DFT results

monoclinic zirconium titanium telluride ZrTiTe4 (P2/m), substitutional lithium impurity at the titanium site, 1 out of 4 / DFT (LDA) (remark: doubtful: it includes the strain energy of another functional's geometry) / energy of substitution 1.48 eV
Sc4TiN5 (I4/mmm), (110) surface, 4.4 Å film / DFT-PBEsol / work function Φ 2.22 eV
tetragonal tungsten manganese boride W2MnB2 (P4/mbm), substitutional iron impurity at the manganese site, 1 out of 6 / hybrid DFT (HSE06) (remark: not the ground state) / density of states N(E) averaged over approximately EF ± 0.4 eV 0.275 states/eV per atom / spin polarisation near the Fermi level 16.23 % / total spin magnetic moment of the cell 17.98 Bohr magnetons / highest spin moment of any atom 3.362 Bohr magnetons
Ba3Sr3AgZn2 (P31m), Hg substituting for Zn, 1 in 6 / DFT-PBEsol / energy of substitution -0.96 eV
La2Pt6Zn (P-3m1) / r²SCAN+rVV10 / density of states N(E) averaged over approximately EF ± 0.4 eV 0.343 states/eV per atom
triclinic gold gallium telluride AuGaTe2 (P1), substitutional cadmium impurity at the gallium site (next to 1 Au and 4 Te), 1 out of 8 / r²SCAN+D3(BJ) / unit-cell parameter a 4.354 angstrom / unit cell dimension b 7.508 angstrom / unit cell dimension c 8.152 angstrom / average distance from the dopant site to its 5 nearest neighbors 2.927 angstrom / change in cell volume per atom -0.148 %
YScO3 (Pnma) / SevenNet-l3i5+D3(BJ) (machine-learned potential) / average volume per atom 12.3 Å³/atom
tetragonal GeS2 (I-42d), substitutional rhodium impurity at the germanium site, 1 out of 10 / DFT (r2SCAN) / total spin magnetic moment of the cell 0.999 Bohr magnetons / highest spin moment of any atom 0.489 Bohr magnetons
hexagonal zirconium platinum silicide ZrPtSi (P63mc), substitutional iron impurity at the platinum site, 1 out of 12 / r²SCAN+rVV10 / energy of substitution 1.66 eV
Ti4InSbN2 (P-6m2), (11-20) surface, 4.7 Å film / DFT (r2SCAN) / density of states N(E) averaged over approximately EF ± 0.2 eV 0.557 states/eV per atom
cubic ScTiIrNi intermetallic (F-43m), (110) surface plane, 4.4 Å thick film / DFT (r2SCAN) / surface energy γ 1.51 J/m2
orthorhombic Ta3Al intermetallic (Cmcm), (010) surface plane, 9.5 Å thick film / r²SCAN+rVV10+SOC / density of states N(E) averaged over approximately EF ± 0.2 eV 0.819 states/eV per atom
tetragonal Ba2F2Fe2OSe2 (I4/mmm), (100) surface plane, 4.1 Å thick film / hybrid DFT (HSE06) / calculated band gap 1.86 eV
WV2O6 (P42/mnm), Pd substituting for V, 1 in 8 / hybrid DFT (HSE06) / density of states N(E) averaged over approximately EF ± 0.4 eV 0.027 states/eV per atom / spin polarisation near the Fermi level 96.88 % / total spin magnetic moment of the cell 11 Bohr magnetons / highest spin moment of any atom 1.613 Bohr magnetons
monoclinic magnesium tin oxide Mg3Sn5O8 (Pm), neutral missing oxygen atom (site 4 of 8), vs. pure elements, 32 atoms/cell / DFT (LDA) (remark: doubtful: it includes the strain energy of another functional's geometry) / energy of formation 4.74 eV
monoclinic AlAs2In2Sb (Cm), (010) surface plane, 10.8 Å thick film / TASK / CBM depth below vacuum 3.45 eV
tetragonal Ir3Rh2 intermetallic (I4/mmm), (110) surface plane, 3.8 Å thick film / vdW-DF / work function Φ 5.26 eV
BiSb2GaTe6 (P1) / rVV10 / average volume per atom 34.3 Å³/atom
rhombohedral vanadium iron aluminum silicide VFe4AlSi2 (R-3m) / PET-OMat-S (machine-learned potential) / formation energy from the elements -0.54 eV atom⁻¹
BiBrSe, neutral missing bismuth atom in a sheet, 36-atom supercell / DFT-PBEsol / total spin magnetic moment of the cell 3 Bohr magnetons / highest spin moment of any atom 0.348 Bohr magnetons
monoclinic magnesium carbide Mg2C3 (C2/m), substitutional zinc impurity at the magnesium site, 1 out of 24 / hybrid DFT (HSE06) / unit-cell parameter a 4.797 angstrom / unit cell dimension b 4.650 angstrom / unit cell dimension c 5.008 angstrom / average distance from the dopant site to its 6 nearest neighbors 2.385 angstrom / change in cell volume per atom -0.154 %
quaternary Heusler MnRhCoSn (F-43m), (110) surface, 6.4 Å film / DFT (r2SCAN) / magnetization M 1.41 μB/atom
cubic scandium copper selenide Sc5CuSe8 (F-43m) / hybrid DFT (HSE06) / calculated band gap 1.93 eV
orthorhombic Pd4Ag intermetallic (Immm), (001) surface plane, 6.9 Å thick film / DFT (r2SCAN) / surface energy γ 1.79 J/m2